Calculated properties

PBEsol gives MnFe2Ni9 (Cmmm) (-0.8% biaxial strain in the (001) plane) a net magnetization of 1.20 μB/atom.

WC predicts that Co₂Cu₂Al intermetallic (Imm2) has a DOS within ~0.2 eV of EF of 0.660 states/eV per atom, a spin polarisation in the vicinity of the Fermi level of -38.46 % and a maximum spin magnetic moment on a single atom of 1.510 μB.